Q: What does HSE06-D3(BJ)//r2SCAN+rVV10 give for the etch step *Zr + *OH + HF(g) → *Zr-F + H2O(g) (HF turning OH into H2O) on hydroxylated monoclinic ZrO2(-111), with 2.3 terminal OH, 2.3 bridging OH and 2.3 H2O per nm² (lateral cell size: 1.33 nm²) (remark: not checked against measurements; a better way to the gas may need less)?
A: The desorption energy of the gaseous product is 1.10 eV.

Task: estimate the RPBE//r2SCAN+rVV10 result for the reaction O-H* + (O)2MoCl3* → (O)3MoCl2* + HCl (later ligand exchange; following O-H* + MoCl5 → O-MoCl4* + HCl and then O-H* + O-MoCl4* → (O)2MoCl3* + HCl; the grafted Mo is bonded to two O and one OH of the surface) on hydroxylated (0001) surface of α-Al2O3 with a bridging OH density of 15.3 nm⁻² (1.37 nm² simulation cell) (remark: not checked against measurements).
Answer: desorption energy of the gaseous product 0.11 eV

Q: What does ωB97M-V//r2SCAN+rVV10 with a CCSD(T) cluster correction give for the reaction SiH4(g) + Cl* → H* + SiH3Cl(g) (exchange with a surface group; the two bonds swap partners) at a surface Si atom on Cl-passivated Si(001)-(2×1) (2.36 nm² simulation cell) (remark: not checked against measurements; includes a rearrangement after desorption)?
A: The desorption energy of the gaseous product is 0.05 eV.

Task: estimate the HSE06-D3(BJ)//r2SCAN+rVV10 result for the reaction O-H* + Hf(NMe2)4 → O-Hf(NMe2)3* + HNMe2 (first ligand exchange) on hydroxylated MgO(111) with 13.1 bridging OH per nm² (0.91 nm² simulation cell) (remark: not checked against measurements; includes a rearrangement after desorption).
Answer: desorption energy of the gaseous product -0.08 eV

Q: What does rev-vdW-DF2//r2SCAN+rVV10 give for the ligand transfer F* + SiCl2(CH3)2 → Cl* + SiFCl(CH3)2, which hands Cl to a top Hf atom (originally bonded to 5 F and 3 O) on fluorine-terminated m-HfO2(-111) with a F surface density of 18.3 nm⁻² (in-plane supercell area: 1.31 nm2) (remark: not checked against measurements; includes a rearrangement after desorption; the ligand ends on another atom; the starting site has a lower form; the surface is metastable, as it has a lower form)?
A: The desorption energy of the gaseous product is -0.82 eV.

Task: estimate the HSE06-D3(BJ)//r2SCAN+rVV10 result for the reaction H* + H* → H2(g) (recombinative desorption) at neighbouring atoms of two dimers in one row (Si-H and Si-H) on otherwise bare Si(001)-2×1 with one C atom in the nearest like top site that isn't bonded to the site (2.36 nm² simulation cell) (remark: not checked against measurements; a bare dimer is flat rather than buckled in some state; a state with two lone dangling bonds may have a lower, spin-polarized form; includes a rearrangement after desorption).
Answer: desorption energy of the gaseous product -0.15 eV

Task: estimate the rev-vdW-DF2//r2SCAN+rVV10 result for the reaction O-H* + SiH3(NiPr2) → O-SiH2(NiPr2)* + H2 (first ligand exchange) on SiO2 (amorphous, OH coverage 4.1 nm⁻²) (computational cell spanning 1.45 nm^2) (remark: not checked against measurements; includes a rearrangement after desorption; one patch of a glass that a learned potential made).
Answer: desorption energy of the gaseous product -0.24 eV

Task: estimate the HSE06-D3(BJ)//r2SCAN+rVV10 result for the etch step *Sr + *OH + HF(g) → *Sr-F + H2O(g) (HF turning OH into H2O, with its F going to Sr) on hydroxylated tetragonal SrTiO3(001), SrO-ended, with 3.3 OH that bridge two Sr and 3.3 lattice OH per nm² (in-plane supercell area: 1.21 nm2) (remark: not checked against measurements; a better way to the gas may need less; the surface is metastable, as it has a lower form).
Answer: desorption energy of the gaseous product 1.33 eV

Task: estimate the r2SCAN+rVV10 result for the etch step *W + *OH + HCl(g) → *W-Cl + H2O(g) (HCl turning OH into H2O; once the site has reacted with 1 HCl) on W(110), with half a layer of O in threefold hollows (2×1) (in-plane supercell area: 1.13 nm2) (remark: not checked against measurements; a better way to the gas may need less).
Answer: desorption energy of the gaseous product 0.74 eV

Q: What does HSE06-D3(BJ)//r2SCAN+rVV10 with a ωB97M-V cluster correction give for the etch step (*N)3Si(NH2) + HF(g) + HF(g) → (*N)2SiF(NH2) + *NH + HF(g) (HF breaking the Si-N back bond, with a second HF as the proton's relay) on (10-10) surface of β-Si3N4 terminated by NH2 (4.5 nm⁻²) and NH (4.5 nm⁻²) (lateral cell size: 1.32 nm²) (remark: not checked against measurements; a better way to the gas may need less)?
A: The desorption energy of the gaseous product is 0.91 eV.

Q: What does ωB97M-V//r2SCAN+rVV10 give for the reaction H* + H* → H2(g) (recombinative desorption; both atoms leave one Ge atom) with both atoms from the first of two neighbouring top atoms that aren't dimerised (GeH-H and GeH-H) on hydrogen-covered germanium (001)-2×1 surface with its in-plane lattice parameter changed by −1.5% (2.48 nm² simulation cell) (remark: not checked against measurements; includes a rearrangement after desorption)?
A: The desorption energy of the gaseous product is -0.09 eV.

Task: estimate the r2SCAN+rVV10 result for the reaction H* + H* → H2(g) (recombinative desorption) at neighbouring atoms of two dimers in one row (Si-H and Si-H) on otherwise unpassivated Ge(001)-(2×1) with Si in the topmost layer (2.56 nm² simulation cell) (remark: not checked against measurements; a bare dimer is flat rather than buckled in some state; a state with two lone dangling bonds may have a lower, spin-polarized form; includes a rearrangement after desorption).
Answer: desorption energy of the gaseous product -0.08 eV

Task: estimate the RPBE//r2SCAN+rVV10 result for the etch step *AlF + *F → AlF2(g) (the Al is an adatom, and takes F from the terrace) on Al(111) with a terrace F density of 0.9 per nm² (in-plane supercell area: 1.10 nm2) (remark: not checked against measurements; the open-shell product is less sure).
Answer: desorption energy of the gaseous product 1.70 eV

Task: estimate the RPBE//r2SCAN+rVV10 result for the reaction O-H* + SnI4 → O-SnI3* + HI (first ligand exchange) on hydroxylated rutile SnO2 (110) surface with terminal and bridging OH densities of 4.7 and 4.7 nm⁻² respectively (1.29 nm² simulation cell) (remark: not checked against measurements; includes a rearrangement after desorption; other bonds change too; sensitive to the slab's thickness).
Answer: desorption energy of the gaseous product -0.47 eV

Task: estimate the r2SCAN+rVV10 result for the etch step *AlCl2 + *Cl → AlCl3(g) (the Al is an adatom, and takes Cl from the terrace) on NiAl(110) at a terrace Cl density of 6.5 per nm² (in-plane supercell area: 0.92 nm2) (remark: not checked against measurements).
Answer: desorption energy of the gaseous product 1.80 eV and desorption energy of the gaseous product (from its lowest adsorbed form found) 2.28 eV

Task: estimate the RPBE//r2SCAN+rVV10 result for the etch step *RuCl2 + *Cl → RuCl3(g) (the Ru is an adatom, and takes Cl from the terrace) on Ru(0001) with a terrace Cl density of 4.0 per nm² (in-plane supercell area: 1.01 nm2) (remark: not checked against measurements; a structure isn't fully relaxed; other bonds change too; the open-shell product is less sure).
Answer: desorption energy of the gaseous product (from its lowest adsorbed form found) 2.75 eV

Q: What does HSE06-D3(BJ)//r2SCAN+rVV10 give for the reaction O-H* + AlMe3 → O-AlMe2* + CH4 (first ligand exchange) on hydroxylated anatase TiO2(001), with 4.7 terminal OH per nm² (1.28 nm² cell) (remark: not checked against measurements; includes a rearrangement after desorption; other bonds change too)?
A: The desorption energy of the gaseous product is -0.18 eV.

Task: estimate the HSE06-D3(BJ)//r2SCAN+rVV10 result for the reaction Cl* + H* → HCl(g) (recombinative desorption) at neighbouring atoms of two dimers in one row (Si-Cl and Si-H) on H-passivated Si(001)-2×1, except at the reaction site, with a single subsurface As atom just below that site (2.36 nm² simulation cell) (remark: not checked against measurements).
Answer: desorption energy of the gaseous product 0.29 eV

Task: estimate the r2SCAN+rVV10 result for the etch step *Au + *Br → AuBr(g) (the Au is an adatom, and takes Br from the terrace) on Au(111) with a terrace Br density of 0.9 per nm² (in-plane supercell area: 1.16 nm2) (remark: not checked against measurements).
Answer: desorption energy of the gaseous product 2.84 eV

Task: estimate the rev-vdW-DF2//r2SCAN+rVV10 result for the reaction H* + H* → H2(g) (recombinative desorption) at neighbouring atoms of two dimers in one row (Si-H and Si-H) on otherwise clean Si(001)-2×1, with one Ga atom just under the site (2.36 nm² cell) (remark: not checked against measurements; a bare dimer is flat rather than buckled in some state; includes a rearrangement after desorption; other bonds change too).
Answer: desorption energy of the gaseous product -0.37 eV

Q: What does r2SCAN+rVV10 give for the ligand transfer F* + HCl → Cl* + HF, which hands Cl to a top Zn atom (originally bonded to 4 F and 1 O) on fluorine-passivated wurtzite ZnO(10-10) with 11.9 fluorine atoms per nm² (in-plane supercell area: 1.34 nm2) (remark: not checked against measurements; includes a rearrangement after desorption; the surface is metastable, as it has a lower form)?
A: The desorption energy of the gaseous product is 0.05 eV.

Task: estimate the r2SCAN+rVV10 result for the etch step *TaCl3 + *Cl → TaCl4(g) (the Ta is an adatom, and takes Cl from the terrace) on Ta(110) with 0.8 Cl per nm² on its terrace (1.23 nm² cell) (remark: not checked against measurements; its electronic state is in doubt; the open-shell product is less sure).
Answer: desorption energy of the gaseous product 5.10 eV

Task: estimate the r2SCAN+rVV10 result for the etch step *PtF3 + *F → PtF4(g) (the Pt is an adatom, and takes F from the terrace) on Pt(111) with 8.4 F per nm² on its terrace (1.07 nm² cell) (remark: not checked against measurements; the open-shell product is less sure).
Answer: desorption energy of the gaseous product 2.49 eV and desorption energy of the gaseous product (from its lowest adsorbed form found) 2.69 eV

Task: estimate the RPBE//r2SCAN+rVV10 result for the ligand transfer Cl* + Si(CH3)3(NMe2) → NMe2* + SiCl(CH3)3, which hands NMe2 to a top Ni atom (originally bonded to 5 Cl) on NiCl2 (10-14) surface (in-plane supercell area: 1.44 nm2) (remark: not checked against measurements; includes a rearrangement after desorption; its electronic state is in doubt).
Answer: desorption energy of the gaseous product -1.12 eV